DFT results

At the r²SCAN+rVV10 level, a Li_Cr center (12-fold site) in Cr23C6 (#225) (1 of 23 replaced) shows a DOS within ~0.4 eV of E_F of 0.695 states/eV per atom.
According to r²SCAN+D3(BJ), a Vac_Cu^0 center (site 1 of 2) in CaMg6Cu6 (#12) (supercell size: 26 atoms) has a DOS within ~0.4 eV of E_F of 0.392 states/eV per atom.
According to HISS, a Ti_Ir center in L12 NbIr3 (1 of 24 replaced) has a DOS within ~0.4 eV of E_F of 0.255 states/eV per atom.
According to r²SCAN+SOC, MgLa2Cu4Si3 (#21) has a DOS within ~0.4 eV of E_F of 0.432 states/eV per atom.